First-principles data

B3LYP gives ordered K0.5Rb0.5H [P4/mmm] (remark: doubtful: it includes the strain energy of another functional's geometry) an enthalpy of mixing ΔH_mix from the Fm-3m end members RbH and KH of 9.472 meV per atom.